{"formula": "HgZnCd2S4", "sg": "Amm2", "xc": "hybrid DFT (HSE06)", "remark": "doubtful: it includes the strain energy of another functional's geometry", "excess enthalpy over a mechanical mixture of Amm2 HgZn₃S₄ and Amm2 HgCd₃S₄ [meV/atom]": 12.11}
{"formula": "Pt₇NiSi₈", "sg": "#6", "case": "substitutional Au impurity at the Pt site (site 7 of 7), on 1 of 14 sublattice sites", "xc": "DFT (PBEsol)", "electronic density of states near the Fermi level (within about 0.4 eV) [states/eV per atom]": 0.281}
{"formula": "ordered CdSn₀.₅Ge₀.₅As₂", "sg": "#121", "case": "(100) facet, slab thickness = 11.8 Å", "xc": "DFT (LDA)", "remark": "doubtful: it includes the strain energy of another functional's geometry", "surface energy per unit area [J/m2]": 0.76}
{"formula": "Cs₂TlCl₅", "sg": "#107", "xc": "DFT (PBEsol)", "lowest Γ-point phonon frequency excluding acoustic modes (imaginary reported as negative) [cm⁻¹]": 20.27}
{"formula": "Sr₂Au₅Al₅", "sg": "#47", "case": "substitutional Pd impurity at the Au site (next to 6 Al), on 1 of 10 sublattice sites", "xc": "DFT (PBEsol)", "electronic density of states near the Fermi level (within about 0.4 eV) [states/eV per atom]": 0.399}
{"formula": "NbRuAu", "sg": "#63", "case": "(100) facet, slab thickness = 4.6 Å", "xc": "MACE-MPA-0 (machine-learned potential)", "surface energy per unit area [J/m2]": 1.76}
{"formula": "rocksalt sodium chloride", "sg": "#225", "case": "(001) facet, slab thickness = 8.4 Å", "expt.": "surface energy 0.3 J/m² ((001) face, extrapolated to 0 K, cleavage or contact angle)", "xc": "MS2", "surface energy per unit area [J/m2]": 0.20}
{"formula": "Pb₃S₂Se", "sg": "#71", "case": "(100) facet, slab thickness = 4.2 Å", "xc": "hybrid DFT (HSE06)", "ionisation energy [eV]": 5.16}
{"formula": "Ta₂Nb₅", "sg": "#139", "xc": "DFT (PBEsol)", "electronic density of states near the Fermi level (within about 0.4 eV) [states/eV per atom]": 1.381}
{"formula": "Al7P5As2", "sg": "R3m", "case": "neutral Al vacancy (site 5 of 7), 56-atom cell", "xc": "PBEsol+SOC", "remark": "doubtful: the moment doesn't fit the electron count, so bands are partly filled on this k-mesh", "net spin magnetization integrated over the cell [μB]": 1.199, "largest local spin magnetic moment μ_spin [μB]": 0.236, "highest atom-resolved orbital moment mL in absolute value [μB]": 0.003}
{"formula": "Au₂Ga₂Sn", "sg": "#194", "case": "(0001) facet, slab thickness = 12.8 Å", "xc": "hybrid DFT (HSE06)", "remark": "doubtful: it includes the strain energy of another functional's geometry", "surface energy per unit area [J/m2]": 0.81}
{"formula": "WPt₂", "sg": "#71", "xc": "hybrid DFT (HSE06)", "electronic density of states near the Fermi level (within about 0.4 eV) [states/eV per atom]": 0.416}